DFT results

the reaction Al(acac)(CH3)* → Al(acac)* + CH3* on Rh(100) (acac: acetylacetonate) was studied in RPBE//rev-vdW-DF2 (remark: this method puts whole depositions too far uphill), where its ΔE_rxn (species adsorbed separately) equals 0.49 eV.